DFT results

Compound & Space group & Case & Functional & Quadrupole coupling eQVzz/h of ²⁵Mg [MHz] & Net spin on the atom (in its Voronoi cell) [electrons] \\
\hline
MgO & Fm-3m & B on Mg's site next to Sc on Mg's site, charge -1, spin 1/2, about Cs symmetry, nucleus: Mg with 6 O at 2.05 to 2.12 Å, 3.31 Å from the atom with the most spin & PBEsol on HSE06 geometries & -0.49 & 0.007 \\